First-principles data

At the r2SCAN+U level, Mn2HfTaO8 in Cmmm shows a net magnetization of 0.0 μB/atom.
At the r2SCAN meta-GGA level, Ti6C5F in C2/m shows a N_3d(EF) of Ti in states/(eV·Ti atom) of 0.56, a N_2p(EF) of C in states/(eV·C atom) of 0.078 and a N_2p(EF) of F in states/(eV·F atom) of 0.047.